Calculated properties

According to r2SCAN, quasi-harmonic to first order, Ga12MnY4 (Im-3m) has a r2SCAN-calculated average linear thermal expansivity at T = 300 K of 16.5 ppm/°C, a linear thermal expansivity α averaged from 300 K to 1000 K using the r2SCAN meta-GGA of 17.1 ppm/°C, a r2SCAN-calculated mean Grüneisen constant at 300 K of 1.80 and a (∂P/∂T)_V at 300 K (r2SCAN) of 3.87 MPa/K.